DFT results

[r²SCAN] LaEuN2 (space group R-3m): formation energy = -1.27 eV/atom
[HSE06 defect energies with mass action] Nb-doped WSe2 (10^20.64 cm⁻³) grown at 1100 °C with an anion share of 0.7: log10 of the holes per cm³ = 20.64, supersaturation = -0.266 eV
[GGA-PBE] BaIr5Th4 (space group Cmcm): density = 13.64 g/cm³, cohesive energy = 7.18 eV/atom, states at Fermi level = 0.58 per eV per atom
[HISS] AsCa3N (space group Im-3): calculated band gap by HISS = 2.05 eV, calculated excess of the least direct gap over the band gap by HISS = 0.00 eV
[VASP (PBEsol)] Al-doped 4H-SiC (N_Al = 10^19.7 cm⁻³, T_growth = 1800 °C, anion share = 0.8): log10 of the holes per cm³ = 18.98, acceptor level = 0.160 eV, supersaturation = -0.518 eV
[r²SCAN] AsO5RaTa (space group Pnma): magnetic moment = 0.00 μB/atom
[r²SCAN] RbLiZnO2 (space group C2/c): volume = 13.5 Å³/atom
[r²SCAN] Au2CaLu (space group Fm-3m): volume = 22.1 Å³/atom
[r2SCAN+rVV10] B1 rubidium iodide: density = 3.62 g/cm³, energy above competing phases = -283 meV/atom, cohesive energy = 2.85 eV/atom [measured: density = 3.55 g/cm³ (NaCl type), cohesive energy = 125 kcal/mol (six-coordinate structure)]
[r2SCAN+rVV10] AlBaSi(10-12) surface (space group P-6m2): surface energy = 0.99 J/m2
[r²SCAN] ReSiB2P3 (space group P63mc), (10-11) surface (remark: may be polar): surface energy = 2.15 J/m2
[r2SCAN+rVV10] Ba4I2O3 (space group C222): magnetic moment = 0.00 μB/atom